Simulation summary

We ran DFT (PBEsol) on the Sr2IrAuIn4 (010) surface [Amm2, No. 38] (4.5 Å film) and found that its surface energy per unit area is 0.93 J/m2.
When the (0001) surface of VPd3 [P63/mmc] (4.4 Å film) is calculated with DFT (PBEsol), the surface energy per unit area is 1.83 J/m2.
We ran HSE06 hybrid DFT on the Zr3Rh2AuAl3 (10-10) surface [P-62m, No. 189] (6.3 Å film) (remark: doubtful: it includes the strain energy of another functional's geometry) and found that its surface energy per unit area is 2.15 J/m2.
We ran DFT (PBEsol) on the HfCoGe2 (100) surface [P4/nmm, No. 129] (11.3 Å film) and found that its surface energy per unit area is 1.89 J/m2.
We ran DFT-LDA on the Pb3Sn3SeTe5 (110) surface [P2/m, No. 10] (3.9 Å film) (remark: doubtful: it includes the strain energy of another functional's geometry) and found that its surface energy per unit area is 0.57 J/m2.
We ran HSE12s on the Pt5PdCu6 (001) surface [P2/m, No. 10] (6.5 Å film) (remark: doubtful: it includes the strain energy of another functional's geometry) and found that its surface energy per unit area is 1.39 J/m2.
When the Y3ZnGa3Ge2 (10-10) surface [P-62m, No. 189] (18.3 Å film) is calculated with r2SCAN+SOC (remark: doubtful: it includes the strain energy of another functional's geometry), the surface energy per unit area is 1.02 J/m2.
We ran DFT (PBEsol) on the cadmium sulfide (11-20) surface [R3m, No. 160] (10.3 Å film) and found that its surface energy per unit area is 0.41 J/m2.
We ran PET-MAD-S 1.6 (machine-learned potential) on the BaPt4In6 (100) surface [I-42m, No. 121] (10.6 Å film) and found that its surface energy per unit area is 1.31 J/m2.
We ran TM on the Sc2RuIr (110) surface [Fm-3m, No. 225] (4.5 Å film) (remark: doubtful: it includes the strain energy of another functional's geometry) and found that its surface energy per unit area is 2.31 J/m2.
When the Cs2Pt2NiSe4 (110) surface [Fmmm, No. 69] (5.7 Å film) is calculated with PET-OMat-S (machine-learned potential), the surface energy per unit area is 0.57 J/m2.
When the (10-11) surface of Ac2S2Te [P-3m1] (11.1 Å film) is calculated with PET-OMat-S (machine-learned potential), the surface energy per unit area is 0.74 J/m2.
We ran r2SCAN meta-GGA on the (100) surface of Ni4Au3 [I4/mmm] (4.1 Å film) (remark: doubtful: it includes the strain energy of another functional's geometry) and found that its surface energy per unit area is 1.51 J/m2.
When the (101) surface of Zr5Fe4Rh [P4/mmm] (12.4 Å film) is calculated with SevenNet-l3i5 (machine-learned potential), the surface energy per unit area is 1.94 J/m2.
When the ZrAu2Al (110) surface [Fm-3m, No. 225] (9.3 Å film) is calculated with r2SCAN meta-GGA, the surface energy per unit area is 1.36 J/m2.
When the LuFe2Si2 (100) surface [I4/mmm, No. 139] (7.7 Å film) is calculated with r2SCAN meta-GGA (remark: doubtful), the surface energy per unit area is 2.04 J/m2.
We ran DFT (PBEsol) on the SrMg4Ag2 (001) surface [P42/mnm, No. 136] (6.8 Å film) and found that its surface energy per unit area is 0.85 J/m2.
When the HfCu2 (10-11) surface [P6/mmm, No. 191] (15.6 Å film) is calculated with HSE06 hybrid DFT (remark: doubtful: it includes the strain energy of another functional's geometry), the surface energy per unit area is 1.68 J/m2.
We ran r2SCAN meta-GGA on the (100) surface of CoSn4 [P4/nbm] (6.2 Å film) and found that its surface energy per unit area is 0.34 J/m2.
When the MgRuCoSi (110) surface [F-43m, No. 216] (12.3 Å film) is calculated with HSE06 hybrid DFT (remark: doubtful: it includes the strain energy of another functional's geometry), the surface energy per unit area is 2.03 J/m2.
We ran AM05 on the TaTi2SiC4 (11-20) surface [P3m1, No. 156] (4.9 Å film) (remark: doubtful: it includes the strain energy of another functional's geometry) and found that its surface energy per unit area is 2.08 J/m2.
We ran HSE06 hybrid DFT on the HfAgCuIn (110) surface [F-43m, No. 216] (6.9 Å film) (remark: doubtful: it includes the strain energy of another functional's geometry) and found that its surface energy per unit area is 1.34 J/m2.
We ran DFT-LDA on the KGaH2 (001) surface [Cmcm, No. 63] (13.5 Å film) (remark: doubtful: it includes the strain energy of another functional's geometry) and found that its surface energy per unit area is 0.70 J/m2.
We ran r2SCAN+SOC on the Ta3WMo2 (110) surface [P4/mmm, No. 123] (9.0 Å film) and found that its surface energy per unit area is 2.95 J/m2.